At the PBEsol + Boltzmann transport with a constant mean free path level, ε-NiIn (space group P6/mmm) (r2SCAN structure) (remark: not checked against measurements) shows a three-axis-averaged transverse orbital Δρ/ρ(0) at Bℓ = 100 T nm (ℓ the mean free path) of 0.88 %, a three-axis-averaged transverse orbital Δρ/ρ(0) at Bℓ = 1000 T nm (ℓ the mean free path) of 22 %, a longitudinal Lorentz-force magnetoresistance Δρ/ρ_0 (three-axis mean, B × mean free path = 100 T nm) of 0.47 % and a longitudinal Lorentz-force magnetoresistance Δρ/ρ_0 (three-axis mean, B × mean free path = 1000 T nm) of 11 %.
At the r2SCAN-D4//ωB97X-D3(BJ) level, gaseous InClI2 (name: chlorodiiodoindium) (remark: not checked against measurements; probably a little low, as the bonds to iodine come out too short) shows a vertical electron affinity EA_v of 1.25 eV and a VDE (anion) of 3.20 eV.
According to HSE06, copper replacing aluminum (CuAl) in alpha-Al2O3 (charge +1, spin 1/2, about C1 symmetry, nucleus: O with 3 Al at 1.87 to 1.99 Å and 1 Cu at 1.92 Å, 1.92 Å from the atom with the most spin) has a p-projected spin magnetization within the atom's PAW sphere of 0.092 electrons.
At the r2SCAN level, monoclinic P21/c HfO2 doped with 12.5% Ce on the cation sites (fully relaxed Hf28Ce4O64 supercell, one special quasi-random structure) shows a min(a_pc, b_pc, c_pc) of 5.183 Å, a middle pseudocubic lattice parameter of 5.211 Å and a maximum pseudocubic lattice parameter of 5.364 Å.
According to rev-vdW-DF2, an antiparallel bilayer of WS2 on MoS2 in AbA BaB stacking (sites lettered from the bottom, anions in capitals, strained to a common lattice, doped by two symmetric gates, carriers at 300 K, atoms held fixed) (remark: not checked against measurements) has a fraction of holes in layer 1 from the bottom at p = 3×10¹³ cm⁻² of 0.44, a fraction of holes in layer 2 from the bottom at p = 3×10¹³ cm⁻² of 0.56, a fraction of holes in layer 1 from the bottom at p = 1×10¹³ cm⁻² of 0.43, a fraction of holes in layer 2 from the bottom at p = 1×10¹³ cm⁻² of 0.57, a fraction of holes in layer 1 from the bottom at p = 0.3×10¹³ cm⁻² of 0.42 and a fraction of holes in layer 2 from the bottom at p = 0.3×10¹³ cm⁻² of 0.58.
At the HSE06-D3(BJ)//r2SCAN+rVV10 level, the reaction Hf(OiPr)4 → Hf(OiPr)3* + OiPr* (Hf(OiPr)4 = tetraisopropoxohafnium) on amorphous MoO3 with 4.1 OH per nm² (a model of molybdenum's native oxide) (1.46 nm² cell) (remark: r2SCAN+rVV10 missed its lab check on barriers; from a constrained structure, not a true saddle; includes a rearrangement of the surface; one patch of a glass that a learned potential made) shows an E_TS − E_IS, with the adsorbed state as initial state (IS) of 0.49 eV.
At the ωB97X-D3(BJ) level, gaseous SiOCl2⁻ (doublet, anion of: dichlorooxosilicon) shows a vibrational zero-point energy of 0.167 eV.
According to harmonic transition-state theory on r2SCAN+rVV10//rev-vdW-DF2, the reaction dmbd* → CH3C(CH2)C(CH2)CH2* + H* on Ru(10-15) (dmbd: 2,3-dimethylbutadiene) (remark: the same calculation in rev-vdW-DF2 missed its lab check on barriers) has a log10 k_fwd (s⁻¹) at 200 °C of 8.2, a log10 k_fwd (s⁻¹) at 300 °C of 8.9, a log10 k_fwd (s⁻¹) at 400 °C of 9.5, a log10 of the reverse rate coefficient in s⁻¹ per surface site at 300 °C, for unit coverages of the reacting species of 5.6 and a log10 of the fraction of gas-phase collisions with the surface that lead to reaction at 300 °C of 0.0.
At the LAK on r2SCAN geometries level, a Zn atom (bonded to 4 O; to 5 O without the defect; 2.16 Å from the defect) at an O vacancy holding one H (charge +1; as H on metal; the missing O was bonded to 1 Ga and 2 Zn; nearest metals Ga at 1.7 Å, Zn at 2.2 Å, Zn at 2.3 Å, Ga at 3.2 Å and Ga at 3.4 Å) in amorphous InGaZnO4 (remark: such values missed their lab check; a learned potential made the glass) shows a ⁶⁷Zn C_Q of 14.4 MHz.
At the transition-state theory on RPBE//r2SCAN+rVV10 level, the etch step (*N)2(*NH)Zr(NH2) + HF(g) → (*N)2(*NH)ZrF + NH3(g) (HF replacing NH2; Zr in place of the reacting Si atom; the site also has a dative bond to *NH) on β-Si3N4(0001) with 6.0 NH2 and 6.0 NH per nm² (1.50 nm² cell) (remark: r2SCAN+rVV10 missed its lab check on barriers; a barrierless path may exist; a higher saddle may lie on the way; the products lie above the transition state; the saddle covers only a later part of the step; the saddle may be that of another motion) shows a log10 of the first-order rate constant (s⁻¹) for crossing the barrier from the path's starting structure at 25 °C of 9.9, a log10 of the first-order rate constant (s⁻¹) for crossing the barrier from the path's starting structure at 250 °C of 11.2 and a log10 of the first-order rate constant (s⁻¹) for crossing the barrier from the path's starting structure at 600 °C of 11.8.
According to RPBE, H2(ads) on clean W(110) (adsorbed without dissociation, 0.88/nm²) (remark: the same calculation in r2SCAN+rVV10 missed its lab check; partly dissociated, with a bond stretched by over 18%; at best metastable, as a reacted form is lower in r2SCAN+rVV10) has an adsorption energy (negative if bound) of -0.26 eV.
According to PBEsol at r2SCAN's lattice, the oxygen–indium complex (O_i–In_Si) in Si (charge +1, Cs symmetry, local vibrational mode: the 2nd highest of 2, mainly a stretch of Si-O) (remark: the structure may be metastable in r2SCAN) has a harmonic frequency calculated in the 64-atom host supercell with one k-point of 596 cm-1.
According to RPBE//rev-vdW-DF2, the reaction ScCp2* + AlH(CH3)2Cl* → ScHCp2* + Al(CH3)2Cl* on Al/Sc-terminated Al3Sc(111) (remark: the saddle is only one stage's, and another may be higher; DFT didn't follow the whole path) has a transition-state energy relative to the separately adsorbed reactants of 0.88 eV.
At the r2SCAN with semicore states level, an In atom (bonded to 6 O at 2.09 to 2.22 Å) in amorphous InGaZnO_x (In/Ga/Zn molar ratio 3/1/2) (sample 2, generated by quenching, no defect introduced) (remark: such values missed their lab check, which had only other elements; a learned potential made the glass) shows a QCC C_Q for In-115 of -164 MHz.
According to LAK on r2SCAN geometries, an H atom (of a hydroxyl; nearest O at 0.967 and 2.02 Å; its O has In at 2.15 Å (which has 6 O), In at 2.27 Å (5 O)) at interstitial H (charge -1; as a hydroxyl; nearest metals In at 2.5 Å, In at 2.7 Å, In at 2.7 Å, In at 2.7 Å and In at 2.8 Å) in amorphous In-Ga oxide (In:Ga = 3:1) (remark: such values missed their lab check, which had only other elements; a learned potential made the glass; it may ionize in a larger cell; metals trap two of the electrons, and in HSE06 such forms are almost never as stable as charge +1) has a C_Q (e²qQ/h) of ²H of 0.292 MHz and an asymmetry parameter η of the electric field gradient tensor of 0.07.
At the ωB97M-V//ωB97X-D3(BJ) level, gaseous CoCp(CO)(N2) (name: carbonyl(cyclopentadienyl)(dinitrogen)cobalt) (remark: the double hybrid and the other functionals disagree; a ground state's spin is unsure) shows a vertical ionization energy of 6.85 eV.